DFT results

Q: What does r2SCAN on HSE06 geometries give for a Sn dopant on an As site in gallium arsenide (charge 0, spin 1/2, about C1 symmetry, nucleus: As with 4 Ga at 2.44 to 2.46 Å, 4.06 Å from the atom with the most spin) (remark: probably depends on the cell's size; sensitive to the k-mesh)?
A: The ⁷⁵As nuclear quadrupole coupling constant is 12.7 MHz and the Voronoi spin population of the atom is 0.043 electrons.